Computed values

C9H10BrNO4S (P-1) by r2SCAN+rVV10 → effective mass of holes in a direction inclined at 5° to [01−1] 1.1 m₀, effective mass of holes in a direction inclined at 28° to [1−10] 6.7 m₀
lithium scandium titanium selenide (Li3Sc3TiSe8) (R-3m) by r2SCAN → basal-plane hole effective mass 0.33 m₀, mh* (∥ c) 4.2 m₀
YNbRh2Sb2 (Pmn21) by r2SCAN → hole effective mass along a 0.41 m₀, mh* (∥ c) 0.71 m₀
thallium indium neptunium chloride (TlInNpCl6) (P4_2nm) by r2SCAN+rVV10 → basal-plane hole effective mass 1.9 m₀, mh* (∥ c) 0.85 m₀
SrGeO3 (P21/c) by r2SCAN → hole effective mass at 5° from the c* axis 10 m₀, hole effective mass along the b axis 11 m₀, m* of holes at 5° from the a-axis 13 m₀
potassium sodium vanadium oxide (K3NaV2O7) (C2/m) by r2SCAN → effective mass of holes in a direction inclined at 5° to [10−1] 3.0 m₀, hole effective mass along the b axis 3.7 m₀, hole effective mass at 26° from the c* axis 23 m₀
Co3Ti3Te2O16 (Cm) by r2SCAN+U → hole effective mass along a 2.8 m₀, hole effective mass along the b axis 3.2 m₀
calcium molybdenum fluoride (Ca2MoF8) (C2/m) by r2SCAN+U → m* of holes at 2° from the a-axis 5.7 m₀, hole effective mass along the b axis 6.0 m₀
SrZnF4 (Cmc21) by r2SCAN → hole effective mass along a 0.80 m₀, mh* (∥ c) 14 m₀
Fe2PoCl8 (C2/m) by r2SCAN+U+rVV10 → effective mass of holes at 4° to the c-axis 3.6 m₀, hole effective mass along the b axis 11 m₀
calcium manganese phosphide (Ca5MnP4) (Cm) by r2SCAN → hole effective mass at 8° from the c* axis 1.7 m₀, hole effective mass along the b axis 3.2 m₀, m* of holes at 8° from the a-axis 8.5 m₀
Na3Ba2NpS6 (C2/m) by r2SCAN+rVV10 → hole effective mass along the b axis 6.3 m₀, m* of holes at 4° from the a-axis 9.0 m₀, hole effective mass at 4° from the c* axis 48 m₀
barium aluminum oxide (Ba2Al2O5) (Imma) by r2SCAN → hole effective mass along a 0.98 m₀, mh* (∥ c) 2.8 m₀
HgPuBr6 (C2/m) by r2SCAN+rVV10 → hole effective mass along the b axis 0.93 m₀, m*h (∥ [101]) 1.1 m₀, m*h (∥ [10−1]) 12 m₀
lithium yttrium niobium oxide (LiY2NbO6) (P2_1/c) by r2SCAN → hole effective mass at 7° from the c* axis 2.9 m₀, hole effective mass along the b axis 3.9 m₀, m* of holes at 7° from the a-axis 9.3 m₀
Cu(NH3)2Cl2 (Cmcm) by r2SCAN+rVV10 → mh* (∥ c) 0.63 m₀
CsVO2(SO4) (Pbcm) by r2SCAN → hole effective mass along a 5.7 m₀, mh* (∥ c) 25 m₀, hole effective mass along the b axis 30 m₀
Rb2CeSb2O6 (C2/m) by r2SCAN+rVV10 → hole effective mass at 7° from the c* axis 1.3 m₀, hole effective mass along the b axis 2.7 m₀, m* of holes at 7° from the a-axis 5.6 m₀
C8H12O4S (P21) by r2SCAN+rVV10 → effective mass of holes at 2° to the c-axis 4.6 m₀, hole effective mass along the b axis 14 m₀, effective mass of holes at 2° to the bc-plane normal 25 m₀
Cs8As2Te (Immm) by r2SCAN+rVV10 → hole effective mass along a 1.3 m₀, hole effective mass along the b axis 2.0 m₀, mh* (∥ c) 7.3 m₀
CaMnOSe (Pnma) by r2SCAN → mh* (∥ c) 2.3 m₀, hole effective mass along a 3.6 m₀, hole effective mass along the b axis 5.6 m₀
Hf2Rh2SbAs (Pm) by r2SCAN → hole effective mass along the b axis 0.42 m₀, effective mass of holes at 12° to the bc-plane normal 0.45 m₀, effective mass of holes at 12° to the c-axis 0.51 m₀
Mn5Sn(PO4)6 (P1) by r2SCAN+U → effective mass of holes in a direction inclined at 5° to [1−1−1] 2.0 m₀, effective mass of holes in a direction inclined at 6° to [1−11] 3.3 m₀, effective mass of holes in a direction inclined at 6° to [11−1] 4.0 m₀
potassium thallium cobalt chloride (KTlCoCl4) (P2_1/m) by r2SCAN+U+rVV10 → m* of holes at 9° from the a-axis 2.5 m₀, hole effective mass along the b axis 7.5 m₀, hole effective mass at 9° from the c* axis 13 m₀
PbTcO4I (C2/m) by r2SCAN+rVV10 → mh* (∥ c) 0.34 m₀, hole effective mass perpendicular to the bc plane 24 m₀
SrPuF5 (C2/c) by r2SCAN → hole effective mass along a 13 m₀
sodium thallium lanthanum fluoride (Na2TlLaF8) (Pmmm) by r2SCAN → hole effective mass along the b axis 1.7 m₀, hole effective mass along a 8.2 m₀, mh* (∥ c) 15 m₀
Ba2CaS2I2 (I4/mmm) by r2SCAN+rVV10 → basal-plane hole effective mass 0.59 m₀
alpha-bismuth monoiodide by r2SCAN+rVV10 → hole effective mass along the b axis 0.47 m₀, hole effective mass along a 0.47 m₀, out-of-plane hole effective mass (⊥ ab) 28 m₀
C12H34Gd2N2O26P4 (P-1) by r2SCAN+rVV10 → m*h (∥ [011]) 25 m₀
bismuth chromium titanium oxide (BiCrTiO6) (P4_2nm) by r2SCAN+U → basal-plane hole effective mass 2.7 m₀
SrMnO(BO3) (Pnma) by r2SCAN+U → mh* (∥ c) 1.5 m₀, hole effective mass along the b axis 1.7 m₀, hole effective mass along a 4.7 m₀